Simulation summary

Within DFT (r2SCAN), Fe₂CoSn₃ (Cmmm) is found to have a volume of 18 Å³ per atom.